| Formula | Method | Remark | Result |
|---|---|---|---|
| Ru(0001) with a top layer of composition Ru0.75Mo0.25 | r2SCAN+rVV10 | the added element's arrangement is assumed | d-band center of surface-layer Mo relative to the Fermi level -0.35 eV; d-band center of surface-layer Ru relative to the Fermi level -1.50 eV |
| Mo(110) with a top layer of composition Mo0.75Ti0.25 | r2SCAN+rVV10 | the added element's arrangement is assumed | d-band center of surface-layer Mo relative to the Fermi level -0.05 eV; d-band center of surface-layer Ti relative to the Fermi level 1.22 eV |